Simulation summary

Y<sub>4</sub>RuIr [C2/c, monoclinic]
functional: DFT-r2SCAN
lattice parameter a: 8.973 Å
lattice parameter b: 12.96 Å
unit-cell parameter c: 6.347 Å

Zr<sub>3</sub>V<sub>2</sub>C<sub>5</sub> [C2/m, monoclinic], N-for-C substitution (next to 3 V and 3 Zr), 1/15 substitution
functional: DFT-r2SCAN
lattice parameter a: 10.61 Å
lattice parameter b: 3.213 Å
unit-cell parameter c: 7.758 Å
average of the 6 shortest interatomic distances from the doping site: 2.310 Å
lattice volume change on a per-atom basis: 0.711 %

Rh<sub>3</sub>Pd [I4/mmm, tetragonal], (100) slab, t<sub>film</sub> = 5.7 Å
functional: r2SCAN+rVV10
remark: doubtful: it includes the strain energy of another functional's geometry
surface energy σ: 2.65 J m-2

K<sub>6</sub>Fe<sub>2</sub>O<sub>5</sub> [Cm, monoclinic], H-for-O substitution (site 2 of 3), 1/10 substitution
functional: DFT-PBEsol
total magnetization of the cell: 1 μB
largest local spin magnetic moment μ<sub>spin</sub>: 2.990 μB

Rh<sub>2</sub>Pt<sub>7</sub> [P-31m, trigonal], (10-10) slab, t<sub>film</sub> = 12.4 Å
functional: DFT-PBEsol
N(E) within ~0.2 eV of E<sub>F</sub>: 1.882 states/eV per atom

Ru<sub>2</sub>CoNiAl<sub>4</sub> [P4/mmm, tetragonal], neutral Co-site vacancy, pure-element reservoirs, 32-atom supercell
functional: DFT (LDA)
remark: doubtful: it includes the strain energy of another functional's geometry
defect formation energy: 2.16 eV

ordered Cs<sub>0.75</sub>Rb<sub>0.25</sub>Br [I4/mmm, tetragonal]
functional: DFT-PBEsol
calculated maximum gap around the Fermi energy: 4.262 eV
calculated occupied-unoccupied gap: 4.262 eV

MgB<sub>2</sub>C<sub>2</sub> [Pnnm, orthorhombic], (001) slab, t<sub>film</sub> = 8.3 Å
functional: mBEEF
ionisation energy: 5.36 eV